Calculated properties

Task: estimate the DFT-r2SCAN result for Sr2MgZrS5 (Cmc2_1, orthorhombic).
Answer: elastic tensor component C11 110 GPa, elastic tensor component C12 22.1 GPa, elastic tensor component C13 23.4 GPa, elastic tensor component C22 65.7 GPa, elastic tensor component C23 26.1 GPa and elastic tensor component C33 46.7 GPa